Calculated properties

1. a-SiO2 with 4.1 F/nm², ligand transfer F* + Si(CH3)3(NMe2) → NMe2* + SiF(CH3)3, which hands NMe2 to a top Si atom (originally bonded to 3 O and 1 F), 1.45 nm² supercell: ωB97M-V//r2SCAN+rVV10 with a CCSD(T) cluster correction (remark: not checked against measurements; one patch of a glass that a learned potential made; the surface is metastable, as it has a lower form) reactant adsorption energy before reaction (negative means binding) -0.56 eV, energy change of reaction, separated reactants to products after desorption -0.33 eV, ΔE from separated reactants to adsorbed products, prior to desorption -0.52 eV, energy to desorb the gaseous product 0.19 eV